First-principles data

r2SCAN predicts that tetragonal NpCo$_2$Ge$_2$ (I4/mmm) has a formation energy from the elements of -0.36 eV/atom. r2SCAN predicts that FeGeO3 (Cmcm) has a formation energy from the elements of -1.53 eV/atom. AM05 gives monoclinic Rb$_2$N$_2$F (C2/m) a formation energy from the elements of -1.33 eV/atom. SevenNet-l3i5 (machine-learned potential) gives orthorhombic PdAu$_4$ (Immm) a formation energy from the elements of -0.05 eV/atom. HSE06 predicts that NbCr3Al2C2 (P3m1) has a formation energy from the elements of 0.13 eV/atom. LDA predicts that LaOsSbO6 (P312) (remark: doubtful: it includes the strain energy of another functional's geometry) has a formation energy from the elements of -2.15 eV/atom. PBEsol gives tetragonal Fr$_2$CuCl$_5$ (P4/mmm) a formation energy from the elements of -1.21 eV/atom. RPA@r²SCAN gives rhombohedral Nb$_2$Co$_3$Mo (R$\bar{3}$m) a formation energy from the elements of -0.06 eV/atom. PET-OMat-S (machine-learned potential) predicts that NiAgAu2In2 (P3m1) has a formation energy from the elements of -0.07 eV/atom. SCAN+rVV10 gives NbPtSe3Te (Cm) a formation energy from the elements of -0.55 eV/atom. r²SCAN+SOC predicts that Y3Sc3C2 (C2/m) (C2/m order with 61% unlike pairs) has a formation energy from the elements of -0.34 eV/atom. vdW-DF-cx gives KOsOBr4 (C2/m) a formation energy from the elements of -1.15 eV/atom. r2SCAN predicts that tetragonal Nb$_2$Ni$_3$ (I4/mmm) has a formation energy from the elements of -0.12 eV/atom. PBEsol predicts that monoclinic MnNi$_2$Bi$_3$S$_6$ (C2/m) has a formation energy from the elements of -0.36 eV/atom. HSE06 gives CaCr2O5 (P21/m) (remark: not the ground state; doubtful: it includes the strain energy of another functional's geometry) a formation energy from the elements of -2.15 eV/atom. r2SCAN gives PtPd2Cu9 (P4/mmm) a formation energy from the elements of -0.12 eV/atom. LAK gives PbMnWO6 (P312) (remark: doubtful: it includes the strain energy of another functional's geometry) a formation energy from the elements of -2.13 eV/atom. HSE06 gives cubic LiVPtHg (F$\bar{4}$3m) a formation energy from the elements of -0.18 eV/atom. HSE06 gives hexagonal MgTiTe$_2$ (P6$_3$/mmc) (remark: doubtful: it includes the strain energy of another functional's geometry) a formation energy from the elements of -0.73 eV/atom. HSE06 gives Y2TiCoSi2 (P-4m2) (remark: doubtful: it includes the strain energy of another functional's geometry) a formation energy from the elements of -0.71 eV/atom. vdW-DF3-opt1 predicts that orthorhombic LiCdCl$_3$ (Cmc2$_1$) (remark: doubtful: it includes the strain energy of another functional's geometry) has a formation energy from the elements of -1.52 eV/atom. WC gives orthorhombic CaMn$_2$NP (Cmcm) (remark: doubtful: it includes the strain energy of another functional's geometry) a formation energy from the elements of -0.92 eV/atom. vdW-DF3-opt1 predicts that trigonal GeSe$_2$ (P$\bar{3}$m1) has a formation energy from the elements of -0.12 eV/atom. In the lab, GeSe2 (phase not stated) shows a formation enthalpy of -90 kJ/mol (298 K). PET-OMat-S (machine-learned potential) predicts that orthorhombic WReTe$_4$ (Pmmn) (remark: doubtful: it includes the strain energy of another functional's geometry) has a formation energy from the elements of 0.04 eV/atom.